Computed values

DFT-r2SCAN run on AgBaSbSe3 in No. 11, (010)-oriented surface, 10.6 Å film finished: calculated smallest direct gap = 1.040 eV
DFT-PBEsol run on Y4Zn3Ga in R-3m finished: calculated energy band gap = 0.0 eV
r²SCAN-L run on Pt3Al in Pm-3m, In substituting for Pt, 1 in 24 finished: D(E) averaged from about 0.4 eV below to about 0.4 eV above E_F = 0.513 states/eV per atom
DFT (LDA) run on In5CaO8 in No. 216, lead substitutional on indium (4-fold site), 1 in 20 (remark: doubtful: it includes the strain energy of another functional's geometry) finished: ΔE_sub = 0.3 eV
DFT-r2SCAN run on Mo3N2 in No. 167, (10-11)-oriented surface, 6.2 Å film finished: WF = 4.0 eV
DFT (LDA) run on ordered CuInSi0.5Ge0.5Se4 in No. 5 (remark: doubtful: it includes the strain energy of another functional's geometry) finished: CuInSiSe4–CuInGeSe4 mixing energy (I-4 endmembers as reference) = 1.545 meV atom⁻¹
DFT-PBEsol run on Ga6Au3Sr2 in No. 189 finished: incompressibility = 68 GPa
r²SCAN+SOC run on Hf2S in No. 194, palladium substitutional on hafnium, 6.25% Pd finished: D(E) averaged from about 0.4 eV below to about 0.4 eV above E_F = 0.428 states/eV per atom
DFT-PBEsol run on InNi3Mg2 in No. 194, (11-20)-oriented surface, 7.6 Å film finished: WF = 3.9 eV
MVS run on WP2 in No. 36 finished: D(E) averaged from about 0.4 eV below to about 0.4 eV above E_F = 0.164 states/eV per atom
DFT-PBEsol run on alpha-Ge finished: calculated gap between the highest occupied and lowest unoccupied levels = 0.000 eV
DFT-PBEsol run on TiMgLi2O4 in No. 119 finished: formation enthalpy = -2.7 eV per atom
r²SCAN+rVV10 run on Co4Hf2ScSi4 in No. 12 finished: D(E) averaged from about 0.4 eV below to about 0.4 eV above E_F = 0.593 states/eV per atom
SevenNet-0+D3(BJ) (machine-learned potential) run on β-Sr2SiO4 finished: formation enthalpy = -3.2 eV per atom [experiment: formation enthalpy = -2329 kJ/mol, or -3.448 eV/atom (monoclinic)]
r²SCAN+D3(BJ) run on ordered W0.6Mo0.4S1.4Se0.6 in No. 8, atomically thin sheet, 2 layers finished: orientationally averaged effective hole mass (harmonic average) = 1.130 mₑ
DFT-r2SCAN run on Zn2RhTa in No. 99, neutral zinc on the rhodium site, 32-atom cell finished: average outward breathing displacement of the defect's nearest neighbours = 0.025 Å, maximum atomic displacement in the host lattice = 0.095 Å